NiAg7 (Fm-3m, No. 225)
functional: r²SCAN
elastic Debye temperature θD: 245.3 K

Al3Ga4N4As3 (Imm2)
functional: MACE-MPA-0 (machine-learned potential)
remark: doubtful: it relaxed to a cell whose proportions differ from the given one's by over 8%
elastic Debye temperature θD: 371.6 K

MgAuF5 (P-1, No. 2)
functional: GGA-PBEsol
elastic Debye temperature θD: 262.3 K

BaAg2GeS4 (I222)
functional: GGA-PBEsol
elastic Debye temperature θD: 221.5 K

LaAu (Pnma)
functional: GGA-PBEsol
elastic Debye temperature θD: 153.7 K

Rh5PtAl6 (Cmmm, No. 65)
functional: r²SCAN
elastic Debye temperature θD: 461.2 K

In2AlP2As (Cm, No. 8), cell parameters taken from In2GaP2As
functional: GGA-PBEsol
elastic Debye temperature θD: 316.7 K

W2Ru5Al (Amm2, No. 38)
functional: GGA-PBEsol
elastic Debye temperature θD: 392.6 K

CaCdAs (C2/m, No. 12), cell parameters taken from CaZnAs
functional: r²SCAN
elastic Debye temperature θD: 245.0 K

Cu3Ni3Cd2 (Pmmm, No. 47), cell parameters taken from Pt3Ni3Cd2
functional: r²SCAN
elastic Debye temperature θD: 281.7 K

TlLiZnS2 (I-4m2, No. 119)
functional: AM05
elastic Debye temperature θD: 220.4 K

Zn3Hg5Se4Te4 (P3m1), Cm order with 50% unlike pairs
functional: PET-MAD-S 1.6 (machine-learned potential)
elastic Debye temperature θD: 162.0 K

Li2In2SiS6 (Cc)
functional: HSE
elastic Debye temperature θD: 283.3 K

GaBAs2 (P-4m2, No. 115)
functional: GGA-PBEsol
elastic Debye temperature θD: 445.8 K

BaZnGa2 (Cmcm, No. 63)
functional: GGA-PBEsol
elastic Debye temperature θD: 220.9 K

MgHg2SSe2 (Cmc21)
functional: r²SCAN
elastic Debye temperature θD: 174.4 K

cesium tetrabromomanganate(II) (Cs2MnBr4) (I4/mmm, No. 139)
functional: HSE
remark: not the ground state
elastic Debye temperature θD: 130.5 K

LaTaP2 (R-3m, No. 166)
functional: AM05
elastic Debye temperature θD: 359.4 K

barium ruthenate (BaRuO3) (P21/m, No. 11), cell parameters taken from SrRuO3
functional: HSEsol
elastic Debye temperature θD: 466.5 K

LaIrGaSi (Cmcm)
functional: GGA-PBEsol
elastic Debye temperature θD: 242.0 K

Ti3Nb2Cr2 (C2/m)
functional: GGA-PBEsol
elastic Debye temperature θD: 263.3 K

SiGe (Pmma)
functional: PET-MAD-S 1.6 (machine-learned potential)
elastic Debye temperature θD: 416.6 K

Ru7Co (Fm-3m, No. 225)
functional: HSE
remark: doubtful
elastic Debye temperature θD: 601.5 K

Sc2OsCu (P4/mmm, No. 123)
functional: r²SCAN
elastic Debye temperature θD: 337.5 K

titanium monosulfide (TiS) (P-6m2, No. 187)
functional: vdW-DF-cx
elastic Debye temperature θD: 655.3 K

LaRhH6 (R-3m)
functional: r²SCAN
elastic Debye temperature θD: 445.8 K

HfTiNbGe (P4mm, No. 99)
functional: r²SCAN
elastic Debye temperature θD: 294.1 K

RuCu2Al4 (Cmmm)
functional: BEEF-vdW
elastic Debye temperature θD: 499.0 K

Lu2C (R-3m), on the lattice of Y2C
functional: HSE
elastic Debye temperature θD: 246.2 K

BaSn3O4 (P-62c)
functional: GGA-PBEsol
elastic Debye temperature θD: 236.4 K

Na2AgBiS4 (P-42c), P-4 order with 67% unlike pairs
functional: PET-OMAD-S (machine-learned potential)
elastic Debye temperature θD: 153.9 K

TiNb2Ge (Cmcm)
functional: HSE
elastic Debye temperature θD: 302.9 K